Simulation summary

PBEsol on HSE06 geometries run on beta-silicon nitride, Se_N, charge +2, spin 1/2, on the N site with 3 Si at a mean 1.73 Å, about C3h symmetry, nucleus: Si with 4 N at 1.72 to 1.78 Å, 3.39 Å from the atom with the most spin, mean of 6 alike (remark: the isotropic part lacks core polarization) finished: isotropic ²⁹Si hyperfine parameter A_iso = 5.35 MHz, axial component b of the ²⁹Si hyperfine tensor (A∥ = a + 2b) = -0.46 MHz
LAK on r2SCAN geometries run on amorphous Ga-Zn oxide (Ga:Zn = 1:1), O atom (bonded to 1 Ga and 3 Zn; 3.78 Å from the defect) at an O vacancy holding two H (charge +2; as one H on metal and a hydroxyl; the missing O was bonded to 2 Ga and 1 Zn; nearest metals Ga at 1.8 Å, Zn at 2.2 Å, Ga at 2.9 Å, Zn at 3.1 Å and Ga at 3.2 Å) (remark: such values missed their lab check; a learned potential made the glass) finished: ¹⁷O quadrupolar coupling constant C_Q = -1.45 MHz
optB86b-vdW run on 1L-PtSe2 on polar 1L-CuGaP2Se6, √3 × √3 R30° on 1 × 1, polar layer strained to fit, switching from the away-from-PtSe2 to the toward-PtSe2 dipole state (remark: not checked against measurements) finished: change in the vacuum electrostatic potential offset V_top − V_bottom = 0.737 V, shift of the PtSe2 conduction band minimum relative to that of the polar layer = -0.655 eV, relative electrostatic potential shift ΔV_avg (PtSe2 atomic-site average minus polar-layer atomic-site average) = 0.459 V
r2SCAN+rVV10 run on Ge(111), with one H on each top Ge atom, etch step (*Ge)3GeBr + Br(g) → (*Ge)2GeBr2 + *Ge• (Br• breaking the Ge-Ge back bond), 1.25 nm² cell (remark: this method missed its lab check on barriers; a barrierless path may exist; its electronic state is in doubt; semilocal DFT tends to lower or remove radicals' barriers; the products lie above the transition state; the saddle covers only part of the step; the saddle may be that of another motion; without the halogen atom's spin-orbit coupling) finished: energy of the transition state relative to the isolated reactants = -0.82 eV
r2SCAN+rVV10 run on bare monoclinic HfO2(-111), C atom (bonded to 3 F and C) of intact adsorbed CF3COOH, coverage 0.76 per nm² (remark: at best metastable, as a reacted form is lower; a bond of the surface opens) finished: bond length d(C-F) = 1.34 Å, d(C–C) = 1.54 Å, vertical position with respect to the top non-H surface atom prior to adsorption = 2.4 Å
r2SCAN+rVV10 run on beryllium-doped ZnO, hexagonal BN-like polymorph with planarity enforced, 8.33% cation-site doping, pinned to the wurtzite polymorph's (0001) surface mesh, biaxial in-plane strain of 0%, cation disorder from a single Zn44Be4O48 SQS (remark: not checked against measurements) finished: cell length a = 3.178 Å, cell length c = 4.915 Å
PBE0-D3(BJ)/SMD//B3LYP-D4 run on aqueous-phase Si–Si bond scission by water (aided by H3PO4) in the SiH2(OH)-SiH3 cluster model of Si, 3 more waters included explicitly, 1 mol dm⁻³ etchant, proceeds directly with no adduct (remark: this method missed its lab check) finished: Gibbs free energy of association of the separated reactants into the reactant complex at 25 °C = 9.5 kJ mol⁻¹, Gibbs energy of activation Δ‡G at 25 °C referenced to the separated reactants (Si–O bond making, Si–Si bond breaking, 3 hydrogen transfers) = 110.4 kJ mol⁻¹, product-complex free energy at 25 °C, referenced to the free reactants = -66.9 kJ mol⁻¹
r2SCAN+rVV10 run on Cl/Si(111) (1 ML, one Cl on each top Si), surface Si atom (bonded to 3 Si, and to Si of the adsorbate; 1.9 Å below the adsorbate-free surface's top heavy atom) beside reacted Si2H6 (split into SiH3 (on Si) and ClH3Si (with Cl from the slab, with no bond to the surface)), adsorbate coverage of 0.87 per nm² (remark: other products may be lower) finished: d(Si–Si) = 2.36 Å, silicon–silicon bond length to the adsorbed species = 2.37 Å
LAK on r2SCAN geometries run on amorphous 5:1:6 indium-gallium-zinc oxide, O atom (bonded to 1 In and 3 Zn; 2.93 Å from the defect) at an O vacancy with one H 2.7 Å away (charge -1; as H on metal; the missing O was bonded to 1 In, 1 Ga and 1 Zn; the metals nearest to the vacant site are Ga at 1.6 Å, Zn at 1.7 Å, In at 2.3 Å, Zn at 3.2 Å and Zn at 3.7 Å) (remark: such values missed their lab check; a learned potential made the glass; it may ionize in a larger cell; metals trap two of the electrons, and in HSE06 such forms are almost never as stable as charge +1) finished: ¹⁷O quadrupolar coupling constant C_Q = 1.25 MHz
transition-state theory on r2SCAN+rVV10 with RPBE's prefactor run on single Ir adatom at a B step (with a triangular microfacet) of fcc Co(111) (remark: this method missed its lab check on barriers; the adatom is metastable, as it's lower once it enters or rearranges the surface; only a scale, as the barrier is under 3 kT) finished: k_terrace per path for hopping (T = 25 °C) = 2.8e+11 s⁻¹, k_terrace per path for hopping (T = 100 °C) = 4.1e+11 s⁻¹, k_terrace per path for hopping (T = 250 °C) = 6.3e+11 s⁻¹, k_terrace per path for hopping (T = 400 °C) = 8e+11 s⁻¹
RPBE//r2SCAN+rVV10 run on β-ZrF4(100), reaction Zr* + 4 F* + 3 Hdmae(g) → Zr vacancy + ZrF(dmae)3(g) + 3 HF(g) (dmae = 2-dimethylaminoethoxide) at a top Zr atom (originally bonded to 6 F), 1.54 nm² cell (remark: r2SCAN+rVV10 missed its lab check on which materials etch) finished: ΔE_overall per atom removed = 2.45 eV
r2SCAN meta-GGA run on WC (tungsten carbide) [P-6m2], freestanding 0.71-nm-thick (0001)-oriented thin film, 5 atomic layers thick, W-terminated top and bottom, top side covered with 6.8 ordered F adatoms per nm² (remark: not checked against measurements) finished: energy of adsorption per fluorine atom from 1/2 F2, negative when bound, neglecting zero-point vibrations = -3.96 eV
transition-state theory on rev-vdW-DF2//r2SCAN+rVV10 run on clean InN(0001)-2×2 with In adatoms, reaction N2H4(g) → N2H3* + H* (dissociative adsorption; N2H3 goes to the In rest atom and H to the In adatom) at an adatom and the nearest rest atom (bare In and bare In), 1.30 nm² cell (remark: r2SCAN+rVV10 missed its lab check on barriers; a structure isn't fully relaxed; its electronic state is in doubt; the surface has already gained unpaired spins) finished: lg(k/s⁻¹), adsorbed state → TS, at 400 °C = 4.5, lg(k/s⁻¹), adsorbed state → TS, at 550 °C = 6.1, lg(k/s⁻¹), adsorbed state → TS, at 700 °C = 7.2
binary-encounter-Bethe (BEB) theory on G0W0 levels//ωB97X-D3(BJ) run on gaseous TiFCl, name: chlorofluorotitanium (remark: not checked against measurements) finished: electron-impact total ionization cross section (TICS) at 10 eV = 0.144 Å², electron-impact total ionization cross section (TICS) at 12 eV = 0.379 Å², electron-impact total ionization cross section (TICS) at 15 eV = 1.47 Å², electron-impact total ionization cross section (TICS) at 20 eV = 3.43 Å², electron-impact total ionization cross section (TICS) at 30 eV = 5.93 Å², electron-impact total ionization cross section (TICS) at 50 eV = 7.96 Å²
r2SCAN meta-GGA run on IrSi (iridium monosilicide) [Pnma], Ca_Ir finished: Ca Bader charge = 1.25 e, μ(Ca) = 0 μB, defect relaxation volume = 13.5 Å³, closest Ca-Si contact = 2.69 Å, closest Ca-Ir contact = 2.80 Å
PBEsol ΔSCF on HSE06 geometries run on amorphous Al2O3 layer on beta-Ga2O3(-201), O atom (bonded to 3 Al at 1.73 to 1.86 Å; 2.4 Å from the defect's centre; 2.7 Å into the amorphous Al2O3 from the interface) at an O vacancy (charge 0; 4.4 Å into the amorphous Al2O3 from the interface) in a stack (remark: atoms' shifts narrowly missed their lab check; one small model of the interface; the glass has partly ordered) finished: ΔBE (O 1s, same atom, with defect minus without) = -0.19 eV, O 1s core-level shift in the initial-state approximation, with respect to the same atom in the absence of the defect = 0.26 eV, final-state contribution to the O 1s core-level shift relative to the same atom without the defect = -0.45 eV
PBEsol (partly with r2SCAN force constants) + T-matrix and Boltzmann transport run on monoclinic gallium(III) oxide, Si_O, three-coordinate oxygen site bonded to two tetrahedral gallium atoms, charge-neutral, silicon displaced from the site on relaxation, orientationally averaged (remark: the same calculation in r2SCAN missed its lab check) finished: defect concentration giving ΔκL/κL,0 = −10% at room temperature = 3.2e+19 per cm³, defect concentration giving ΔκL/κL,0 = −50% at room temperature = 5.8e+20 per cm³
DD-PBE0 on HSE06 geometries run on wurtzite GaN [P63mc], Ca on Ga's site next to F on N's site, charge 0, spin 1/2, about C1 symmetry, nucleus: Ga with 3 N at 1.96 Å, with the most spin (remark: this charge is never the stable one) finished: CQ(⁶⁹Ga) = 24.4 MHz, N↑ − N↓ in the atom's Voronoi cell = 0.401 electrons
r2SCAN on HSE06 geometries run on tetragonal STO [I4/mcm], Ru_Ti, charge +1, spin 3/2, about C1 symmetry, nucleus: O with 1 Ru at 1.91 Å, 1 Ti at 2.06 Å and 2 Sr at 2.68 Å, 1.91 Å from the atom with the most spin (remark: some of the distortion may be the host's own; in a test radical the isotropic part was over 25% off the all-electron value) finished: ¹⁷O hyperfine coupling (Axx + Ayy + Azz)/3 = -6.67 MHz, ¹⁷O anisotropic HFCC A_aniso (A∥ = A_iso + 2A_aniso) = 4.66 MHz
HSE06 hybrid DFT run on MgO [Fm-3m], Hf on Mg's site, charge 0, spin 1, about C2h symmetry, nucleus: O with 5 Mg at 2.03 to 2.18 Å and 1 Hf at 2.21 Å, 2.21 Å from the atom with the most spin, mean of 2 alike finished: oxygen-17 hyperfine interaction tensor eigenvalue closest to zero = -5.31 MHz, oxygen-17 hyperfine interaction tensor eigenvalue with the middle absolute value = -9.56 MHz, principal component of A(¹⁷O) with the largest absolute value = -14.2 MHz, core spin-polarisation contribution to A_iso(¹⁷O) = 2.18 MHz
ωB97X-D3(BJ) run on reactant complex of the gas-phase protolysis Sc(acac)3 + CH3OH → Sc(CH3O)(acac)2 + Hacac, singlet; Hacac: acetylacetone (enol), acac: acetylacetonate finished: entropy minus the summed entropies of the isolated reactants, all at 1 bar and 298 K = -150.1 J/(mol K), sum of Hirshfeld atomic charges Σq over the fragment from reactant 1 = 0.06 e
r2SCAN+rVV10 run on unsupported 6-cation-layer Hf0.5Zr0.5O2 (001) slab cleaved from the antipolar Pbca phase, indexed on a 10.0 × 5.2 × 5.1 Å cell, Hf and Zr in alternate planes, bare, doped with 1 Si for Hf per 53 Å² cell, dopants in the outermost cation layer (remark: not checked against measurements) finished: dissolution energy of SiO2 (α-cristobalite) with formation of monoclinic HfO2 = -0.368 eV per Si, change in vacuum-level discontinuity on dopant incorporation (surface near the dopants minus remote surface) = 0.16 eV
PBEsol + defect scattering theory run on Pt2Al3 [P-3m1], O at a vacancy of Pt near Pt on Al's site, single substitution at one Al site, Wyckoff 2d (remark: not checked against measurements) finished: Δρ0,avg/c in the dilute limit = 37.5 μΩ cm per at.%
r2SCAN+rVV10 on rev-vdW-DF2 geometries run on bare Cu(100), ordered monolayer of the alkyne C8H6 (R-C≡CH → RCC* + ½ H2, R = phenyl), 5.26 molecules per nm², 2 per cell (remark: not checked against measurements) finished: monolayer formation energy per molecule from the uncoated substrate and the vapor (negative values favorable) = -1.60 eV, work function Φ of the uncoated substrate = 4.67 eV
DFT (PBEsol) run on Ru(0001) (clean), band of the C-H stretch of CH3 bonded to Ru and Si (the lower in wavenumber of 2 such; 2 modes per cell) at the reacting site after the step SiHMe3 → SiMe3* + H*, cell area 1.0 nm² (remark: the product may have lower forms) finished: average length of the stretching bonds = 1.155 Å
RPBE + Boltzmann transport run on WNi4 [I4/m] (remark: the same calculation in r2SCAN missed its lab check) finished: phonon-limited electron mean free path at 295 K along the a axis, calculated as ρλ divided by the phonon-limited resistivity = 4.19 nm, λc at 295 K, electron mean free path from (ρλ)_c/ρph,c = 4.37 nm, current-weighted electron MFP along a at 295 K = 4.79 nm, current-weighted electron MFP along c at 295 K = 4.88 nm
HISS run on F_i in a-In-Ga-Zn-O (In:Ga:Zn = 1:2:1) (remark: a learned potential made the glass; not checked against measurements; a lower hop is often missed; one hop doesn't show how mobile it is) finished: spread (standard deviation) across sites of the lowest one-hop diffusion barrier of F, charge -1 = 0.39 eV
DFT-LDA run on anatase-phase TiO2 in which 1 Ga and 1 V replace Ti atoms in a cell of 16 formula units, lowest-energy config. found, stress σ = 0 (remark: the same calculation in r2SCAN+rVV10 missed its lab check; these methods wrongly put other TiO2 phases below rutile) finished: energy difference ΔE relative to the rutile structure = -9.8 meV per formula unit
optB86b-vdW on r2SCAN geometries run on RuTi [Pm-3m], Cr solute, element-rich limits at μi = μi(pure element) or where a vacancy formation energy reaches zero, other compounds neglected (remark: the same calculation in r2SCAN missed its lab check; this route is in doubt) finished: activation energy for Ru-vacancy-mediated diffusion at equilibrium under Ru-rich conditions, referenced to the most stable site = 7.31 eV, activation energy for Ti-vacancy-mediated diffusion at equilibrium under Ru-rich conditions, referenced to the most stable site = 4.47 eV, activation energy for Ru-vacancy-mediated diffusion at equilibrium under Ti-rich conditions, referenced to the most stable site = 5.28 eV, activation energy for Ti-vacancy-mediated diffusion at equilibrium under Ti-rich conditions, referenced to the most stable site = 8.55 eV
rev-vdW-DF2 on r2SCAN+rVV10 geometries run on amorphous Y2O3, one H2 molecule, at one cell's lowest site, centred 1.55 Å from the nearest atom of the undisturbed glass, closest contact H to O 2.40 Å (remark: not checked against measurements; a learned potential made the glass; bonds of the glass change; for the intact gas, which may also react with the glass) finished: gas insertion energy E_ins (w.r.t. the free gas, negative for binding) = 0.29 eV
ωB97M-V/SMD//B3LYP-D4 run on aq. H2SO5 oxidation of Ge(OH)3-SiH3 (Ge-Si bond, SiGe cluster model), microsolvated by 3 additional waters, 1 M etchant with its components preassociated, oxidation via a stepwise route (remark: this method missed its lab check; ωB97M-V's barriers for Ge and SiGe are far above those from measured etch rates) finished: activation free energy at 25 °C (largest rise from the reactants or any earlier minimum) = 70.1 kJ mol⁻¹, log10(k_Eyring/s⁻¹) per bond at 25 °C with 1 mol/L pre-associated etchant = 0.5
HSE06 hybrid DFT run on a regular Si-Si bond with added O near the interface of SiO2 on Si(001) (model 2), 1.9 Å into the Si from interface 1 (remark: one site in one model; not checked against measurements) finished: energy released on binding a free O atom, with the defect in charge state 0 both before and after = 7.25 eV, energy required to remove O as a free atom with EF at the top of the Si valence band = 7.25 eV, dissociation energy to release a free O atom with the Fermi level at midgap of Si (positive if bound) = 7.25 eV, energy gained on binding a free oxygen atom when the Fermi level lies at the conduction band minimum of silicon = 7.25 eV